When Mg₄In₂Ga₅ (P2/m) is calculated with DFT-r2SCAN, the interband contribution to ε2 at 3 eV is 8.7 and the interband contribution to ε2 at 5 eV is 2.3.